DFT results

Within r2SCAN+SOC, Sr2LaFe2RuO9 [P-3m1] is found to have a magnetic moment of 0.75 μB per atom.